First-principles data

Bi₄Cd₃SrK₄ in I-42m, No. 121
functional: PET-OMAD-S (machine-learned potential)
shear modulus (Hill average): 8.57 GPa
Young's modulus (Hill average): 22.04 GPa
highest zone-centre vibration of the computed cell: 148.0 cm⁻¹
energy of mixing from KSrBi and KCdBi in the P4/nmm structure: 2.111 meV/atom
Poisson's ratio (Hill average): 0.287
longitudinal speed of sound in a polycrystal: 2.273 km/s

ordered Hg₀.₂₅Mg₀.₆₂₅Cd₀.₁₂₅Te in Pm, No. 6
functional: PET-OMat-S (machine-learned potential)
shear modulus (Hill average): 11.59 GPa
Young's modulus (Hill average): 31.27 GPa
highest zone-centre vibration of the computed cell: 264.2 cm⁻¹
energy of mixing from HgCd3Te4 and HgMg3Te4 in the R3m structure: 0.275 meV/atom
Poisson's ratio (Hill average): 0.349
longitudinal speed of sound in a polycrystal: 3.206 km/s

Hf₄Cu₄Ge₂Si₂BiSb₃ in Fmm2, No. 42
functional: PET-OMat-S (machine-learned potential)
shear modulus (Hill average): 36.72 GPa
Young's modulus (Hill average): 97.97 GPa
highest zone-centre vibration of the computed cell: 281.9 cm⁻¹
energy of mixing from Hf2Cu2GeSiSb2 and Hf2Cu2GeSiBi2 in the P-4m2 structure: 2.016 meV/atom
Poisson's ratio (Hill average): 0.334
longitudinal speed of sound in a polycrystal: 3.903 km/s

NiNb₈ in I4/mmm, No. 139
functional: PET-OMat-S (machine-learned potential)
shear modulus (Hill average): 38.50 GPa
Young's modulus (Hill average): 107.8 GPa
elastic constant C11: 253.9 GPa
elastic constant C12: 134.7 GPa
elastic constant C13: 145.1 GPa
elastic constant C33: 252.8 GPa

MgFeAlO4 in Imma
functional: rigid-ion Morse (force field)
remark: not the ground state
shear modulus (Hill average): 67.61 GPa
Young's modulus (Hill average): 182.8 GPa
Poisson's ratio (Hill average): 0.352
longitudinal speed of sound in a polycrystal: 8.352 km/s
transverse speed of sound in a polycrystal: 3.996 km/s
elastic Debye temperature: 629.7 K
measured: MgFeAlO4 (spinel, Fd-3m): Debye temperature = 500 K

MgCdHgZnS4 in I-4
functional: MACE-MPA-0 (machine-learned potential)
shear modulus (Hill average): 19.71 GPa
Young's modulus (Hill average): 52.86 GPa
highest zone-centre vibration of the computed cell: 317.8 cm⁻¹
energy of mixing from Mg2HgZnS4 and Cd2HgZnS4 in the I-42m structure: 0.121 meV/atom
Poisson's ratio (Hill average): 0.341
longitudinal speed of sound in a polycrystal: 4.217 km/s

GaHg₂AgS₂Se₂ in Cm, No. 8
functional: PBEsol
shear modulus (Hill average): 15.36 GPa
Young's modulus (Hill average): 41.68 GPa
Poisson's ratio (Hill average): 0.357
longitudinal speed of sound in a polycrystal: 3.201 km/s
transverse speed of sound in a polycrystal: 1.509 km/s
elastic Debye temperature: 173.7 K

W₂MoBaSe₃ in P2₁/m, No. 11
functional: PET-MAD-S 1.6 (machine-learned potential)
shear modulus (Hill average): 29.20 GPa
Young's modulus (Hill average): 74.02 GPa
highest zone-centre vibration of the computed cell: 253.6 cm⁻¹
energy of mixing from BaMo3Se3 and BaW3Se3 in the P63/m structure: -1.274 meV/atom
Poisson's ratio (Hill average): 0.267
longitudinal speed of sound in a polycrystal: 3.248 km/s

Ag3Al2GaS6 in P31m
functional: PET-OMAD-S (machine-learned potential)
shear modulus (Hill average): 31.03 GPa
Young's modulus (Hill average): 82.81 GPa
highest zone-centre vibration of the computed cell: 418.1 cm⁻¹
energy of mixing from AgAlS2 and AgGaS2 in the P3m1 structure: 0.252 meV/atom
Poisson's ratio (Hill average): 0.334
longitudinal speed of sound in a polycrystal: 5.042 km/s

MoNb₄HfN₆ in R3, No. 146
functional: PET-OMat-S (machine-learned potential)
shear modulus (Hill average): 172.3 GPa
Young's modulus (Hill average): 437.7 GPa
elastic constant C11: 531.1 GPa
elastic constant C12: 215.1 GPa
elastic constant C13: 196.7 GPa
elastic constant C33: 581.8 GPa

MoNb in P4/nmm, No. 129
functional: PET-OMAD-S (machine-learned potential)
shear modulus (Hill average): 61.36 GPa
Young's modulus (Hill average): 167.0 GPa
elastic constant C11: 277.6 GPa
elastic constant C12: 185.8 GPa
elastic constant C13: 139.6 GPa
elastic constant C33: 316.4 GPa

MnMg₂I₆ in P-31m, No. 162
functional: rVV10
shear modulus (Hill average): 10.44 GPa
Young's modulus (Hill average): 26.78 GPa
elastic constant C11: 47.57 GPa
elastic constant C12: 16.22 GPa
elastic constant C13: 9.54 GPa
elastic constant C33: 27.42 GPa